First-principles data

At the HISS level, Os on Al's site in wurtzite AlN (P63mc) (net spin 2 μB at charge -1 and 3 μB at charge -2) (remark: from an extrapolated curve; such barriers missed their lab check, and real ones can be far lower) shows a Marcus capture barrier (electron capture at charge -1) of 0.01 eV.
According to HSE06 hybrid DFT, a Nb-on-Ga substitution in beta-gallia (Ga site with 6 O ligands, mean bond length 2.00 Å, net spin moment 0 μB when the charge is +2 and 1 μB when it is +1) (remark: such barriers missed their lab check, and real ones can be far lower) has a Marcus capture barrier (electron capture at charge +2) of 0.00 eV.
At the DD-r²SCAN level, interstitial Si in diamond cubic silicon (spin magnetic moments of 0 and 1 μB in charge states 0 and -1, respectively) (remark: such barriers missed their lab check, and real ones can be far lower) shows a Marcus capture barrier (electron capture at charge 0) of 0.01 eV.
At the DD-r²SCAN level, a C-on-O substitution in hafnium dioxide (Pca21, #29) (O site type: 4 × Hf at mean 2.18 Å, spin polarization 0 μB at q = +4 and 1 μB at q = +3, metastable minimum used for q = +3) (remark: it has rearranged away from the named sites; such barriers missed their lab check, and real ones can be far lower) shows a Marcus capture barrier (electron capture at charge +4) of 0.08 eV and a Marcus capture barrier (hole capture at charge +3) of 2.11 eV.
At the DD-r²SCAN level, a Mg–F defect pair (Mg_Si–F_i) in 4H-silicon carbide (P63mc, #186) (at the k site of Si, total magnetic moment 1 μ_B for q = 0 and 0 μ_B for q = -1) (remark: the carrier changes its orbital on the way; one vibration describes it poorly; such barriers missed their lab check, and real ones can be far lower) shows a Marcus capture barrier (electron capture at charge 0) of 1.52 eV and a Marcus capture barrier (hole capture at charge -1) of 0.32 eV.
At the HSE06 hybrid DFT level, a vacancy of O next to a vacancy of Zr in HfZrO4 (Pc) (on the O site with 1 Hf + 2 Zr neighbours at a mean 2.11 Å, net spin 1 μB at charge +1 and 0 μB at charge 0, in a metastable form at charge +1) (remark: the carrier changes its orbital on the way; the host also self-traps holes; such barriers missed their lab check, and real ones can be far lower) shows a Marcus capture barrier (hole capture at charge 0) of 0.02 eV.
According to HSE06 hybrid DFT, a Ge-on-Al substitution in α-aluminium oxide (spin magnetic moments of 0 and 1 μB in charge states +1 and 0, respectively) (remark: one charge is never the lowest (negative U); such barriers missed their lab check, and real ones can be far lower) has a Marcus capture barrier (electron capture at charge +1) of 0.00 eV and a Marcus capture barrier (hole capture at charge 0) of 1.91 eV.
According to HSE06 hybrid DFT, Li on Zn's site next to Sn on In's site in InGaZnO4 (P2/m) (with its cations ordered, on the In site with 6 O neighbours at a mean 2.19 Å, net spin 1 μB at charge +1 and 0 μB at charge 0, in a metastable form at charge +1) (remark: the pair isn't bound at some charges; the carrier changes its orbital on the way; from an extrapolated curve; such barriers missed their lab check, and real ones can be far lower) has a Marcus capture barrier (electron capture at charge +1) of 0.77 eV, a classical capture barrier from the configuration-coordinate curves (hole capture at charge 0) of 0.14 eV and a Marcus capture barrier (hole capture at charge 0) of 0.16 eV.